DFT results

| compound | theory | remark | migration barrier of the pair of substitutional In and a vacancy on Cu sites [eV] |
|---|---|---|---|
| diffusive transport of indium in the bulk of copper | r2SCAN | this method missed its lab check | 0.83 |